{"compound": "N2H4 adsorbed on the bare (111) facet of Ni", "system": "molecularly adsorbed at 1.20 per nm²", "method": "rev-vdW-DF2", "minimum N-Ni distance between adsorbate N and surface Ni [Å]": 2.02}